According to r2SCAN+rVV10, averaged at 300 K, BaO$_6$SnTi$_2$ (space group R3m) has an avg. m$_h$* of 1.07 mₑ. At the r2SCAN+rVV10, averaged at 300 K level, gamma-CuI shows an avg. m$_h$* of 0.79 mₑ. In experiments on it, the hole mass is 1.4 m_e (from emission band temperature shift, exciton-electron collision emission). At the r2SCAN, averaged at 300 K level, tetragonal scheelite BiVO4 (space group I41/a) shows an avg. m$_h$* of 1.30 mₑ. At the r2SCAN, averaged at 300 K level, BaCu$_2$O$_2$ (space group I4$_1$/amd) shows an avg. m$_h$* of 1.63 mₑ. At the a calculation of effective masses (r2SCAN on HSE06's structure, without spin-orbit coupling) level, Li5AgAs2 (space group Pmmn) shows an avg. m$_h$* of 0.30 mₑ, an electron density-of-states effective mass of 0.43 mₑ, an electron effective mass in the lightest direction of 0.24 mₑ, a largest principal value of the conduction-band effective mass tensor of 0.30 mₑ, an energy of the next band above the CBM at the same k-point, relative to the CBM of 2.02 eV and a hole DOS mass of 0.84 mₑ. At the a calculation of effective masses (r2SCAN on HSE06's structure, without spin-orbit coupling) level, O$_7$Si$_2$Tl$_2$ (space group C2/m) shows an avg. m$_h$* of 1.41 mₑ, an electron density-of-states effective mass of 0.33 mₑ, an electron effective mass in the lightest direction of 0.29 mₑ, a largest principal value of the conduction-band effective mass tensor of 0.40 mₑ, an energy of the next band above the CBM at the same k-point, relative to the CBM of 2.91 eV and a hole DOS mass of 2.09 mₑ. According to r2SCAN, averaged at 300 K, GeO2 (space group I41/amd) has an avg. m$_h$* of 2.827 mₑ. At the r2SCAN, averaged at 300 K level, Mn$_2$NaSSb (space group P4mm) shows an avg. m$_h$* of 0.48 mₑ. According to r2SCAN+rVV10, averaged at 300 K, BrClOV (space group C2) has an avg. m$_h$* of 19.68 mₑ. According to r2SCAN, averaged at 300 K, AlAs$_4$CuSi$_2$ (space group Pc) has an avg. m$_h$* of 0.27 mₑ. According to r2SCAN+D4, averaged at 300 K, CdCl2-type Br$_2$Cd (space group R$\bar{3}$m) has an avg. m$_h$* of 1.50 mₑ. According to a calculation of effective masses (r2SCAN on HSE06's structure, without spin-orbit coupling), AgO$_2$Y (space group P6$_3$/mmc) has an avg. m$_h$* of 1.66 mₑ, an electron density-of-states effective mass of 0.35 mₑ, an electron effective mass in the lightest direction of 0.35 mₑ, a largest principal value of the conduction-band effective mass tensor of 0.36 mₑ, an energy of the next band above the CBM at the same k-point, relative to the CBM of 1.63 eV and a hole DOS mass of 2.79 mₑ. At the a calculation of effective masses (r2SCAN on HSE06's structure, without spin-orbit coupling) level, AlInO$_6$Te (space group P312) shows an avg. m$_h$* of 5.29 mₑ, an electron density-of-states effective mass of 0.30 mₑ, an electron effective mass in the lightest direction of 0.30 mₑ, a largest principal value of the conduction-band effective mass tensor of 0.31 mₑ, an energy of the next band above the CBM at the same k-point, relative to the CBM of 4.53 eV and a hole DOS mass of 22.10 mₑ. According to r2SCAN+D3, averaged at 300 K, BiIBrCl (space group Pnma) has an avg. m$_h$* of 1.73 mₑ. According to r2SCAN+D4, averaged at 300 K, S$_4$W (space group C2) has an avg. m$_h$* of 1.68 mₑ. According to a calculation of effective masses (r2SCAN on HSE06's structure, without spin-orbit coupling), enargite-type Cu$_3$PS$_4$ has an avg. m$_h$* of 1.10 mₑ, an electron density-of-states effective mass of 1.74 mₑ, an electron effective mass in the lightest direction of 0.39 mₑ, a largest principal value of the conduction-band effective mass tensor of 2.68 mₑ, an energy of the next band above the CBM at the same k-point, relative to the CBM of 0.38 eV and a hole DOS mass of 1.32 mₑ.